Computed values

When Re replacing Ni (Re_{Ni}) in hexagonal perovskite BaNiO₃ (sublattice concentration 1/6) is calculated with GGA-PBEsol, the total spin magnetic moment of the cell is 2.999 μ_B and the largest on-site spin moment is 0.862 μ_B. We ran r²SCAN on a (112̄0)-oriented surface of ordered Ga₀.₂₅Al₀.₇₅As₀.₅Sb₀.₅ [P3m1] (film 8.3 angstroms in thickness) and found that its valence band maximum below the vacuum level is 5.35 eV. We ran HSE on neutral Ir on the W site (Ir_{W}) (site 3 of 5) in W₅MoIr₅Cu [Pm] (24 atoms per supercell, pure elements as reference) (remark: doubtful: it includes the strain energy of another functional's geometry) and found that its formation energy is -0.21 eV. When Sn substituting for Si (site 2 of 3) in Y2RuIr3Si4 [P-4m2] (1 in 16) is calculated with rMS-RPBEl (remark: doubtful: it includes the strain energy of another functional's geometry), the energy of substitution is 1.44 eV. We ran GGA-PBEsol on RbCl₂ [I4/mmm] and found that its formation energy from the elements is -1.40 eV atom⁻¹. We ran N12-SX on a film with its surfaces parallel to the (101̄1) planes of Ti₂Ta (approx. thickness 9 Å, Sc instead of the outermost Ti) and found that its average DOS within approximately ±0.2 eV of the Fermi level is 0.840 states/eV per atom. We ran r²SCAN on a (010)-oriented surface of monoclinic Pt₃Si (film 7.8 angstroms in thickness) and found that its average DOS within approximately ±0.2 eV of the Fermi level is 0.527 states/eV per atom. We ran PBEsol+D3(BJ) on ordered Ba₀.₅Ca₀.₅GaSi [P6₃/mmc] and found that its average DOS within approximately ±0.4 eV of the Fermi level is 0.393 states/eV per atom. We ran LDA on Ta replacing Ti (Ta_{Ti}) (3-fold site) in WTiC₂ [P31m] (sublattice concentration 1/9) and found that its average DOS within approximately ±0.4 eV of the Fermi level is 0.473 states/eV per atom. When a neutral Nb vacancy (V_{Nb}) (14-fold site) in Ti₄Nb₃Pt₂ [P3̄m1] (36 atoms per supercell) is calculated with GGA-PBEsol, the average DOS within approximately ±0.4 eV of the Fermi level is 0.812 states/eV per atom. When In replacing Al (In_{Al}) in LaZnAl [P4/nmm] (sublattice concentration 1/8) is calculated with HSE, the energy of substitution is 0.06 eV. We ran mTASK on Cd replacing In (Cd_{In}) in TlSe-type KInS₂ (sublattice concentration 1/8) and found that its calculated largest energy gap near the Fermi level is 3.929 eV and its calculated E_LUMO − E_HOMO is 0.000 eV. When Rh₁₅Ir₂Pt₁₉ [Cm] (closely spaced dopants) is calculated with HSE (remark: doubtful: it includes the strain energy of another functional's geometry), the pair binding energy (negative = bound) is -0.088 eV. When Ag₅In₃ [P3m1] is calculated with WC, the average DOS within approximately ±0.4 eV of the Fermi level is 0.326 states/eV per atom. We ran GGA-PBEsol on Y₂LuSc₃Pd₆ [Immm] and found that its mean Lu–neighbor distance (8 nearest neighbors) is 2.873 Å. When the (0001) surface of Ni3In [P63/mmc] (4.2 Å film) is calculated with HSE12s (remark: doubtful: it includes the strain energy of another functional's geometry), the specific surface energy is 0.60 J/m^2. We ran HSE on a (112̄0)-oriented surface of Au₄In₂Sb [R3̄m] (film 9.0 angstroms in thickness) and found that its calculated band-gap energy is 0.00 eV. When a (100)-oriented surface of Hf₂NiSi₂ [P4/mbm] (film 6.1 angstroms in thickness) is calculated with HISS (remark: doubtful: it includes the strain energy of another functional's geometry), the specific surface energy is 2.20 J/m^2. When a neutral O vacancy (Vac_{O}) (next to 1 Te and 2 V) in NiTe₂V₂O₁₀ [P1̄] (30 atoms per supercell, pure elements as reference) is calculated with GGA-PBEsol, the formation energy is 3.08 eV. When a neutral Hg-on-Rh antisite in RhHg2 [P4/mmm] (24-atom cell, Rh-rich) is calculated with MS1 (remark: doubtful: it includes the strain energy of another functional's geometry), the formation energy is 0.75 eV. We ran HSE on a (100)-oriented surface of Mg₆AuGa [I4/mmm] (film 9.8 angstroms in thickness) and found that its average DOS within approximately ±0.2 eV of the Fermi level is 0.308 states/eV per atom. When SnS₂ [R3̄m] is calculated with DD-r2SCANH, the calculated largest energy gap near the Fermi level is 2.552 eV and the calculated E_LUMO − E_HOMO is 2.552 eV. Measurements on SnS2 (P-3m1) find a band gap of 2.17 eV. When ZnCdHg₄S₂Se₄ [Cm] is calculated with GGA-PBEsol, the speed of sound (shear waves, polycrystal) is 1.510 km/s and the Debye temperature from elastic wave velocities is 170.1 K. We ran LDA on a neutral S-on-Ni antisite in FeCoNi4S8 [I-4m2] (28-atom cell) and found that its average DOS within approximately ±0.4 eV of the Fermi level is 0.586 states/eV per atom.